Calculated properties

- InGaZnO4 with an amorphous structure, Zn atom (bonded to 5 O at 1.92 to 2.44 Å), melt-quench model no. 7, without defects: r2SCAN with semicore states (remark: such values missed their lab check; a learned potential made the glass) quadrupole coupling C_Q of ⁶⁷Zn -28.3 MHz
- Al3Sc in Pm-3m, dissolved Na, rich limits set by the pure elements or spontaneous vacancies, ignoring other compounds: RPBE on r2SCAN geometries (remark: the same calculation in r2SCAN missed its lab check) equilibrium activation energy of diffusion by Al vacancies, from its most stable site (Al-rich) 3.25 eV, equilibrium activation energy of diffusion by Al vacancies, from its most stable site (Sc-rich) 1.70 eV